Computed values

| Crystal | Space group | Functional | Remark | Energy of mixing from KInI3 and KInBr3 in the R3 structure [meV/atom] |
|---|---|---|---|---|
| triclinic ordered KInI₀.₅Br₂.₅ | P1 | SCAN+rVV10 | doubtful: it includes the strain energy of another functional's geometry | 4.555 |